Calculated properties

[rev-vdW-DF2] CoPt2NiSi4 (Pm, #6), pressure: 3 GPa: DOS within ~0.2 eV of EF = 0.293 states/eV per atom
[DFT (PBEsol)] Nb2AlC MAX phase (P6_3/mmc, #194): DOS within ~0.2 eV of EF = 0.407 states/eV per atom
[PBE+SOC] Ag2PdSn (Pm, #6): DOS within ~0.2 eV of EF = 0.389 states/eV per atom
[DFT (PBEsol)] AlBP2 (P-3m1, #164), in the AlBAs2 lattice: DOS within ~0.2 eV of EF = 0.338 states/eV per atom
[SCAN] Ti4MoN5 (C2/m, #12): DOS within ~0.2 eV of EF = 0.351 states/eV per atom
[DFT (PBEsol)] MgLa2Ge2 (P4/mbm, #127): DOS within ~0.2 eV of EF = 0.381 states/eV per atom
[r2SCAN meta-GGA] NiIr2 (Immm, #71): DOS within ~0.2 eV of EF = 1.074 states/eV per atom, avg. Fermi velocity vF = 3.770 10⁵ m/s
[DFT (PBE)] Cr3GaO (Pm-3m), at 10 GPa: DOS within ~0.2 eV of EF = 0.925 states/eV per atom
[r2SCAN meta-GGA] CdI2-type palladium ditelluride, (0001) biaxial strain, ε = -2%: DOS within ~0.2 eV of EF = 0.478 states/eV per atom
[DFT-LDA] TaMoS4 (Cm, #8), (100) biaxial strain, ε = -0.75%: DOS within ~0.2 eV of EF = 0.453 states/eV per atom, E(ε) − E(0) = 1.768 meV atom⁻¹, ⟨σ∥⟩ (tension positive) = -2.167 GPa
[revTPSS] ZrTaSiGe (Pmmm, #47), pressure: 12 GPa: DOS within ~0.2 eV of EF = 0.424 states/eV per atom
[rev-vdW-DF2] PtMoS4 (P2/m, #10): DOS within ~0.2 eV of EF = 0.558 states/eV per atom
[DFT-LDA] MnNiAl (P6_3/mmc, #194), [1-100] axis strained uniaxially by +2%: DOS within ~0.2 eV of EF = 0.689 states/eV per atom, spin polarization ratio near the Fermi energy = -37.68 %, maximum atom-resolved spin moment = 2.965 μ_B
[DFT (PBE)] SrFePt (Imma, #74), [100] axis strained uniaxially by -1.2%: DOS within ~0.2 eV of EF = 0.699 states/eV per atom, spin polarization ratio near the Fermi energy = -54.13 %, maximum atom-resolved spin moment = 2.802 μ_B
[DFT (PBE)] LaCo2GeSi (I4mm, #107), (110) biaxial strain, ε = -0.75%: DOS within ~0.2 eV of EF = 0.848 states/eV per atom, E(ε) − E(0) = 1.379 meV atom⁻¹, ⟨σ∥⟩ (tension positive) = -1.635 GPa
[RPBE] GeBi2Te4 (R-3m, #166) (remark: doubtful): DOS within ~0.2 eV of EF = 0.272 states/eV per atom
[DFT (PBE)] L12 TiPd3, in the TiZn3 lattice (remark: doubtful): DOS within ~0.2 eV of EF = 0.370 states/eV per atom, avg. Fermi velocity vF = 2.373 10⁵ m/s
[DFT (PBE)] TiPdGe (P-62m), -3% uniaxial strain along [11-20]: DOS within ~0.2 eV of EF = 0.511 states/eV per atom
[RPBE+D3] CdSbTe3 (C2/m, #12) (remark: doubtful): DOS within ~0.2 eV of EF = 0.162 states/eV per atom
[DFT (PBE)] ordered Ta0.5Nb0.5N (Pmm2, #25): DOS within ~0.2 eV of EF = 0.060 states/eV per atom
[DFT (PBEsol)] Pb2SnNbO6 (P4/mmm, #123), pressure: 12 GPa: DOS within ~0.2 eV of EF = 0.495 states/eV per atom
[PBE+SOC] Sn5C3 (P-43m, #215): DOS within ~0.2 eV of EF = 0.228 states/eV per atom
[DFT (PBE)] ReMoS2Se2 (P3m1): DOS within ~0.2 eV of EF = 0.486 states/eV per atom
[r2SCAN meta-GGA] RuNbO4 (Cmmm, #65), pressure: 5 GPa: DOS within ~0.2 eV of EF = 0.541 states/eV per atom, spin polarization ratio near the Fermi energy = -73.00 %, maximum atom-resolved spin moment = 0.894 μ_B